DFT results

Within HSE06-D3(BJ)//r2SCAN+rVV10, the reaction N-H* + SiHCl3 → N-SiCl3* + H2 (first ligand exchange) on β-Si3N4(0001) terminated with 6.0 NH2 and 6.0 NH groups per nm² (simulation cell of area 1.50 nm²) is found to have a calculated energy gap of the unreacted thin slab including surface states of 4.14 eV, a pre-reaction HOMO level of the slab relative to E_vac of -4.87 eV, a position of the initial slab's lowest empty electronic state relative to E_vac of -0.73 eV, a calculated final-state band gap E_g of the thin slab (with surface states, without any gas-phase product) of 4.44 eV, a vacuum-aligned highest occupied eigenvalue of the slab in the final state without any gas-phase product of -5.50 eV and a slab LUMO energy relative to vacuum after the reaction step (any gaseous product removed) of -1.06 eV. The etch step (*O)3Hf(OH) + HCl(g) → (*O)3HfCl + H2O(g) (HCl replacing OH; Hf in place of the reacting Si atom) on α-cristobalite SiO2(101) with 4.9 single silanols per nm² (1.63 nm² cell) was studied in r2SCAN+rVV10 (remark: the saddle covers only a later part of the step), where its calculated E_gap (thin slab, incl. surface states, TS) equals 6.16 eV.